Computed values

formula & symmetry & system & theory & Raman shift of the strongest line from 2800 to 4000 cm⁻¹ [cm-1] & Raman scattering efficiency of the strongest peak in the 2800–4000 cm⁻¹ range [10⁻⁹ per cm and steradian] & total Raman dS/dΩ (non-LO modes, 2800–4000 cm⁻¹) [10⁻⁹ per cm and steradian] & Raman area ratio A_peak/A_total (strongest peak within 2800–4000 cm⁻¹ over full spectrum) [%] & highest Γ-point phonon frequency without LO–TO splitting [cm-1] \\
\hline
LiAl(PO₄)(OH) & P1̄ & window: 2800 4000 & DFT-r2SCAN & 3543 & 37.6 & 37.6 & 30 & 3550 \\